HSE06, on the structure from r2SCAN+U predicts that Ba<sub>2</sub>MnTiO<sub>6</sub> in Fm-3m, no. 225 has an electronic part of the relative permittivity (ε<sub>el</sub>) of 6.35. r2SCAN+rVV10 gives half-Heusler TaIrGe a modulus of rigidity of 87 GPa and a Young's modulus (Y) of 230 GPa. DFT (r2SCAN) gives trizirconium tetranitride in Cmmm, no. 65 a formation energy of -1.58 eV atom⁻¹. DFT (r2SCAN) gives Ni<sub>2</sub>FeS<sub>2</sub> in C2, no. 5 a volumetric mass density of 5.71 g/cc, a decomposition energy (negative if stable) of 85 meV atom⁻¹, an atomization energy per atom of 4.34 eV atom⁻¹ and an electronic density of states at the Fermi level N(E<sub>F</sub>) of 0.45 per eV per atom. r2SCAN+rVV10 predicts that bismuth orthoniobate in C2/c, no. 15 has a modulus of rigidity of 56 GPa and a Young's modulus (Y) of 148 GPa. hybrid DFT (HSE06) predicts that LuPaO<sub>4</sub> in P4/mmm, no. 123 has a computed E<sub>gap</sub> of 3.98 eV. HSEsol gives chalcopyrite Ga<sub>0.5</sub>Al<sub>0.5</sub>As in I-42d, no. 122 a net magnetic moment μ of 0.00 μB per atom. a learned potential, harmonic, on a structure that the potential relaxed and DFT didn't predicts that LaAg<sub>8</sub>Al<sub>4</sub> in I4/mcm, no. 140 (element: La) has a lowest Γ-point optical phonon frequency from a machine-learned potential (negative if imaginary) of 32 cm^-1, a highest Γ-point phonon frequency without LO-TO splitting (machine-learning potential) of 305 cm^-1, a lowest vibrational wavenumber among modes that double the unit cell (machine-learned force field, negative when imaginary) of 26 cm^-1, a frequency of the most unstable phonon mode with a machine-learned interatomic potential (negative, or 0 if all modes are stable) of 0 cm^-1, a highest phonon frequency from a machine-learned interatomic potential of 306 cm^-1 and an average phonon frequency from a machine-learning interatomic potential of 147 cm^-1. DFT-PBEsol gives PbCeTeO6 in P212121 a computed minimum direct band gap of 0.96 eV. r2SCAN+rVV10 predicts that ordered Mg<sub>0.5</sub>Cd<sub>0.5</sub>P<sub>2</sub> in F222, no. 22 has a volumetric mass density of 3.33 g/cc, a decomposition energy (negative if stable) of 40 meV atom⁻¹ and an atomization energy per atom of 3.20 eV atom⁻¹. DFT (r2SCAN) gives Th2NbN3 in Immm a volumetric mass density of 10.63 g/cc, an atomization energy per atom of 7.00 eV atom⁻¹ and an electronic density of states at the Fermi level N(E<sub>F</sub>) of 0.377 per eV per atom. r2SCAN, from the Fermi surface predicts that AgZn2Al in R-3m has an average plasma frequency ω<sub>p</sub> of 8.20 eV.